CaAuSb [P6₃mc, no. 186], (10-10) slab, 12.1 Å film; PBEsol; work function 4.02 eV
ordered In₀.₁₂₅Ga₀.₈₇₅Sb [Pmm2, no. 25], neutral V_Sb (site 2 of 6), 32-atom cell, from the pure elements; PBEsol; formation energy 2.20 eV
LaIrAuGa₂ [P4/nmm, no. 129], (100) slab, 8.6 Å film; vdW-DF-C09 (remark: doubtful: it includes the strain energy of another functional's geometry); surface energy per unit area 1.41 J/m^2
Cd₅HgSSe₅ [R3, no. 146], neutral Hᵢ, 24-atom cell, from the pure elements; SevenNet-0 (machine-learned potential); formation energy 0.50 eV
Zr3IrGa5 [P-62m], (10-10) surface, 17.2 Å film; HSE06; computed energy gap 0.00 eV
NiAs-type NbS [P63/mmc], W substituting for Nb, 1 in 24; PBEsol; electronic DOS in a window of about ±0.4 eV centered on the Fermi energy 0.608 states/eV per atom
SrAl [P6₃/mmc, no. 194], (10-10) slab, 3.9 Å film; HSE06; work function 3.03 eV
CaAl₄ [I4/mmm, no. 139], (100) slab, 4.3 Å film; r2SCAN; mean nearest-neighbour (NN) spacing 2.780 Å; film thickness (nucleus to nucleus) 2.509 Å; shortest interatomic distance d_min 2.640 Å
BeHg₆Te₇ [R3, no. 146], neutral Teᵢ, 28-atom cell; r2SCAN; computed widest gap in the density of states around E_F 0.545 eV; computed E_LUMO − E_HOMO 0.545 eV
AgCd₂AlSe₄ [I-42m, no. 121], (100) slab, 15.0 Å film; PET-MAD-S 1.6 (machine-learned potential); surface energy per unit area 0.58 J/m^2
Sc₃SiSe [P2₁/m, no. 11]; PBEsol; mean atomic volume 21.2 Å³/atom
Ca₄NiO₆ [R-3c, no. 167], Co_Ni, 1 in 4; r2SCAN; lattice constant a 9.094 Å; c 11.07 Å; avg. dopant–NN distance (6 neighbors) 1.912 Å; volumetric strain based on volume per atom -0.039 %
1T-NbS₂ [P-3m1, no. 164]; r2SCAN+rVV10; electronic DOS in a window of about ±0.4 eV centered on the Fermi energy 0.518 states/eV per atom
Sn₄Si₄CGe₇ [Cm, no. 8]; PBEsol; computed E_LUMO − E_HOMO 0.000 eV
Ba₄TaRu₃O₁₂ [R-3m, no. 166]; r2SCAN+D3(BJ); electronic DOS in a window of about ±0.4 eV centered on the Fermi energy 0.294 states/eV per atom; electron spin polarization in an energy window around E_F -73.42 %; largest local spin magnetic moment μ_spin 0.681 μB
Mg5GaSn [P4/mmm], neutral Ga-on-Sn antisite, 28-atom cell; optB88-vdW; electronic DOS in a window of about ±0.4 eV centered on the Fermi energy 0.302 states/eV per atom
A15 V₃Co, Pd_Co, 1 in 8; HSE06 (remark: doubtful: the average over energy may be far from the value at the Fermi level itself, and can even change the other way); electronic DOS in a window of about ±0.4 eV centered on the Fermi energy 0.620 states/eV per atom
Rh₂Pt₅ [C2/m, no. 12]; PBEsol; enthalpy of formation -0.01 eV/atom
Mg2ZnO3, (001) film, about 13 Å thick ({100} on the underlying cubic axes), with Cd for the outermost Zn; HSE12s; conduction band minimum below the vacuum level 1.91 eV
Ba₂Au₃Zn₄Sn [P-4m2, no. 115], neutral V_Zn (site 3 of 3), 30-atom cell, from the pure elements; BEEF-vdW (remark: doubtful: it includes the strain energy of another functional's geometry); formation energy 0.35 eV
Ir₃Se₂Te₄ [C2/m, no. 12], (110) slab, 3.9 Å film; r2SCAN; mean nearest-neighbour (NN) spacing 2.465 Å; film thickness (nucleus to nucleus) 2.333 Å; shortest interatomic distance d_min 2.383 Å
SnPt₁₅Al₈ [Cm, no. 8]; r2SCAN+SOC; electronic DOS in a window of about ±0.4 eV centered on the Fermi energy 0.294 states/eV per atom
AlGeTe₃, neutral V_Ge in a sheet, 40-atom cell; r2SCAN+D3(BJ) (remark: doubtful: the moment doesn't fit the electron count, so bands are partly filled on this k-mesh); total spin magnetic moment of the cell 1 μB; largest local spin magnetic moment μ_spin 0.067 μB
Zr₃Mn₃Ge₂Si [P-62m, no. 189], (10-10) slab, 22.7 Å film; HSE06; electronic DOS in a window of about ±0.2 eV centered on the Fermi energy 0.260 states/eV per atom; electron spin polarization in an energy window around E_F -4.36 %; largest local spin magnetic moment μ_spin 3.807 μB
ordered In₀.₂₅Al₀.₇₅P₀.₂₅As₀.₇₅ [P3m1, no. 156], (11-20) slab, 10.1 Å film; LDA; conduction band minimum below the vacuum level 4.00 eV
ordered Ba₀.₅Ca₀.₅CO₃ [P2₁/m, no. 11], (010) slab, 7.8 Å film; r2SCAN; surface energy per unit area 0.84 J/m^2
Zr4N5, (100) film, about 11 Å thick, with C for the outermost N; HSE06; computed energy gap 0.00 eV
In6NP2As3 [P1], Se substituting for As (site 1 of 3), 1 in 12; PBEsol (remark: doubtful); ΔE_sub -0.83 eV
SrCaZnAs₂ [Cmc2₁, no. 36], (110) slab, 8.2 Å film; vdW-DF3-opt2; conduction band minimum below the vacuum level 2.59 eV
Mg₃RhAg₂ [P4/mmm, no. 123], Au_Mg (13-fold site), 1 in 12; r2SCAN; electronic DOS in a window of about ±0.4 eV centered on the Fermi energy 0.305 states/eV per atom
Ba2Sr2P2O [I4/mmm]; B3PW91; computed energy gap 1.73 eV
PdNiSb [F-43m, no. 216]; MACE-MPA-0 (machine-learned potential) (remark: without LO-TO splitting); highest-frequency Γ mode without LO–TO splitting 197 cm-1